DFT results

DFT-r2SCAN run on Nb2O5 (space group Cmmm) finished: magnetic moment = 0.00 μB per atom
HSE06+D3 run on SrBiO2Br (space group Cmcm) finished: magnetic moment = 0.00 μB per atom
DFT-r2SCAN run on Fe10Al6B (space group P-31m) finished: magnetic moment = 1.37 μB per atom
DFT-r2SCAN run on MgAg3In3 (space group R3m) finished: magnetic moment = 0.00 μB per atom
DFT-r2SCAN run on MnAuSe4 (space group P2/m) (remark: the magnetic order is undecided) finished: magnetic moment = 0.67 μB per atom
DFT-r2SCAN run on NbSb (space group Cmcm) finished: magnetic moment = 0.00 μB per atom
r²SCAN+rVV10 run on Mg3Ga2P4 (space group C2/c) finished: magnetic moment = 0.00 μB per atom
r²SCAN+rVV10 run on MgAl2GeN4 (space group I-42m) finished: magnetic moment = 0.00 μB per atom
DFT-r2SCAN run on Li4ThGe2 (space group P42/mnm) finished: magnetic moment = 0.00 μB per atom
HSE06+D3 run on BiTaO4 (space group Pnna) finished: magnetic moment = 0.00 μB per atom
DFT-r2SCAN run on Rb2Mg5Ga3 (space group I4/mmm) finished: magnetic moment = 0.00 μB per atom
DFT-r2SCAN run on Sc6NbO12 (space group R-3) (remark: the magnetic order is undecided) finished: magnetic moment = 0.05 μB per atom
DFT-r2SCAN run on CaNi4O8 (space group R-3m) finished: magnetic moment = 0.00 μB per atom
DFT-r2SCAN run on La2Si3O9 (space group P63/m) finished: magnetic moment = 0.00 μB per atom
DFT-r2SCAN run on Hf7ZrO16 (space group P-1) finished: magnetic moment = 0.00 μB per atom
r²SCAN+D4 run on Ga4TeSe3 (space group P63mc) finished: magnetic moment = 0.00 μB per atom
DFT-r2SCAN run on V2IrC (space group P63/mmc) finished: magnetic moment = 0.00 μB per atom
DFT-r2SCAN run on Sc4Ti3O12 (space group P-1) finished: magnetic moment = 0.00 μB per atom
DFT-r2SCAN run on Ca4Al2Si2O11 (space group Cc) finished: magnetic moment = 0.00 μB per atom
DFT-HSE06 run on melilite-type Ca2ZnGe2O7 finished: magnetic moment = 0.00 μB per atom
DFT-r2SCAN run on Y2NpS3 (space group I4/mmm) finished: magnetic moment = 0.00 μB per atom
DFT-r2SCAN run on TaRh6In5 (space group Cmmm) finished: magnetic moment = 0.00 μB per atom
DFT-r2SCAN run on BaAuZn (space group P63/mmc) finished: magnetic moment = 0.00 μB per atom
DFT-HSE06 run on RaZnOSe (space group Cmcm) finished: magnetic moment = 0.00 μB per atom